compound  space group  theory  avg. NN distance at the B site (4 neighbors) [Å]
BAl₇N₈  Pm  DFT (PBE)  1.714